Calculated properties

formula	case	theory	remark	alloy formation energy referenced to the corresponding In$_{4}$Se$_{3}$S and In$_{4}$Te$_{3}$S sheets [meV atom⁻¹]
In$_{4}$SSe$_{2}$Te	ultrathin sheet	DFT-LDA	doubtful: it includes the strain energy of another functional's geometry	1.316
In4Te2SeS	sheet	DFT-LDA	doubtful: it includes the strain energy of another functional's geometry	0.012